r2SCAN-D4//ωB97X-D3(BJ) predicts that the gas-phase protolysis TiCpCl3 + HCOOH → Ti(HCOO)CpCl2 + HCl (remark: the same calculation in ωB97M-V missed its lab check on transition metals' reaction enthalpies) has a reaction enthalpy at 298 K of 18.8 kJ/mol.
transition-state theory on optB88-vdW//r2SCAN+rVV10 predicts that the reaction GeH4 → GeH3* + H* on a-HfO₂ (6.7 OH/nm²) (1.19 nm² cell, gas at 10 Pa) (remark: r2SCAN+rVV10 missed its lab check on sticking probabilities; one patch of a glass that a learned potential made; with estimated vibrations) has a log10 of the rate constant of the reaction from the adsorbed state in s⁻¹ (250 °C) of -3.4.
ωB97M-V/SMD//B3LYP-D4 gives the second transition state (TS2) in the mechanism by which HF cleaves the Ge–Si bond of GeH(OH)₂-SiH₃ (a cluster representing SiGe) in water (3 further explicit waters, etchant at 1 mol/L, associative path; at this point: Ge-Si breaks) a Ge-Si Wiberg bond order (bond to the leaving group) of 0.09, an intrinsic atomic orbital charge on the central Ge of 1.53 e and an intrinsic atomic orbital charge on the leaving Si of -0.29 e.
RPBE predicts that a single W adatom on Cu(100) with Sn in a quarter of its top layer (remark: the same calculation in r2SCAN+rVV10 missed its lab check on metal adatoms; the adatom is metastable, as it's lower once it enters or rearranges the surface; the added element's arrangement is assumed) has an adsorption energy from the free atom (negative if bound) of -2.670 eV.
DFT-r2SCAN predicts that an O atom (bonded to 2 In and 1 Zn; to 2 In and 2 Zn without the defect; 3.33 Å from the defect) at an O vacancy (charge +2; the missing O was bonded to 1 In and 3 Zn; nearest metals Zn at 2.3 Å, Zn at 2.3 Å, Zn at 2.5 Å, In at 2.5 Å and Zn at 3.0 Å) in a-In-Zn-O (cation ratio In:Zn = 1:1) (remark: not checked against measurements; a learned potential made the glass; without the cell's charged background, about 0.2 eV higher per unit of positive charge; with the core hole its sign may differ) has an initial-state O 1s binding-energy shift (relative to its element's mean in the defect-free film) of -0.13 eV and an initial-state O 1s binding-energy shift (relative to the same atom without the defect) of 0.30 eV.
one-shot HSE06 on r2SCAN+rVV10 orbitals and geometries gives a free-standing (110) film of 10 cation layers cut from rock salt (Fm-3m) MgO (in-plane lattice relaxed, with areas as cut, bare) (remark: not checked against measurements; the k-mesh can miss a band edge) an ionisation energy (mean of both faces) of 5.94 eV, an electron affinity (mean of both faces) of 1.90 eV and a computed band gap (counting any surface states) of 4.04 eV.
RPBE predicts that interstitial Ru in Ru [P63/mmc] (Ru-Ru dumbbell on Ru's site, lowest such form found) (remark: not checked against measurements) has a formation energy of 7.59 eV.
LAK ΔSCF on r2SCAN geometries predicts that an O atom (neighbours Zn at 1.97 Å (which has 4 O), In at 2.13 Å (5 O), In at 2.22 Å (4 O), In at 2.35 Å (6 O); 2.66 Å from the defect) at an O vacancy (charge 0; the missing O was bonded to 3 In and 1 Ga; nearest metals In at 2.0 Å, In at 2.1 Å, In at 2.3 Å, Ga at 2.6 Å and In at 3.5 Å) in amorphous In-Ga-Zn oxide (In:Ga:Zn = 5:1:3) (remark: not checked against measurements; a learned potential made the glass; it may ionize in a larger cell) has a core-level O 1s binding-energy shift (relative to its element's mean in the defect-free film) of -0.16 eV.
detailed balance with unit sticking on optB88-vdW//rev-vdW-DF2 gives Si(CH₃)₃(N(CH₃)₂)/Mo(110) (remark: the same calculation in rev-vdW-DF2 missed its lab check on binding energies) a log10 of the desorption rate constant in s⁻¹ (200 °C) of 6.2, a log10 of the desorption rate constant in s⁻¹ (300 °C) of 8.3 and a log10 of the desorption rate constant in s⁻¹ (400 °C) of 9.8.
DFT-r2SCAN predicts that Sn-substituted 4H-SiC (P63mc, 2.08% of Si atoms replaced, dopant density 1.0×10²¹ cm⁻³) (periodic array of neutral dopants, site beside 4 C (hexagonal), at the undoped r2SCAN lattice, site symmetry 3m, no spin-orbit coupling) (remark: not checked against measurements; another form is close in energy, and other methods may prefer it) has a band velocity relative to the undoped band's (corrected for the array's band folding, conduction band, at the level that one electron per dopant would reach) of 1, a spectral weight kept by the unfolded band (conduction band, at the level that one electron per dopant would reach) of 98 %, a share of the band on Sn (conduction band, at the level that one electron per dopant would reach) of 1.3 % and a share of the band on the replaced atom before doping (conduction band, at the level that one electron per dopant would reach) of 1.5 %.
HISS predicts that a substitutional W atom (WSi) in elemental silicon (net spin 2 μB at charge 0 and 1 μB at charge -1) (remark: such values missed their lab check) has a vertical photoionization energy (electron release from charge -1) of 0.06 eV and a vertical emission energy if radiative (hole capture at charge -1) of 1.36 eV.
PBEsol on rescaled r2SCAN geometries predicts that the O interstitial (Oᵢ) in elemental rhodium [Fm3̄m] (most stable site, O next to 4 Rh, O taken from O2 gas) (remark: the same calculation in r2SCAN missed its lab check on heats of solution) has a solution energy (without zero-point energy) of 1.31 eV and a solution energy (with zero-point energy from r2SCAN) of 1.38 eV.
transition-state theory on ωB97M-V//PBE0-D3(BJ) gives the gas-phase reaction V(NEtMe)4 + HF → VF(NEtMe)3 + HNEtMe (remark: not checked against measurements; the reactants first form a complex; the barrier from the reactants' complex may be much higher) a log10 of the rate per molecule in s⁻¹ under 100 Pa of the co-reactant (200 °C) of 5.0, a log10 of the rate per molecule in s⁻¹ under 100 Pa of the co-reactant (300 °C) of 4.5 and a log10 of the rate per molecule in s⁻¹ under 100 Pa of the co-reactant (400 °C) of 4.1.
CCSD(T)//ωB97X-D3(BJ) predicts that electron-impact dissociative attachment of PtCl₄ gas forming PtCl₃ and Cl⁻ (remark: not checked against measurements) has a thermochemical threshold energy at 0 K of -1.82 eV.
HSE06 on r2SCAN geometries gives an In atom (bonded to 5 O; 2.48 Å from the defect) at interstitial H (charge -1; as a hydroxyl; nearest metals In at 2.5 Å, In at 2.5 Å, In at 2.6 Å, Zn at 2.9 Å and Ga at 3.1 Å) in amorphous InGaZnO4 (remark: such values missed their lab check, which had only other elements; a learned potential made the glass; metals trap two of the electrons, and in HSE06 such forms are almost never as stable as charge +1; includes a lasting rearrangement of the glass; the sign means little, as η is near 1) a quadrupole coupling C_Q of ¹¹⁵In of 322 MHz.
harmonic transition-state theory on RPBE//rev-vdW-DF2 gives the formation of MoF₃* and NH* from Mo(NH)F₃* on the Mo/N-terminated (001) facet of β-phase Mo₂N a log10 of the forward rate constant in s⁻¹ (200 °C) of -5.4, a log10 of the forward rate constant in s⁻¹ (300 °C) of -2.2, a log10 of the forward rate constant in s⁻¹ (400 °C) of 0.1 and a log10 of the backward rate constant in s⁻¹ (300 °C, per site at unit coverages) of 2.5.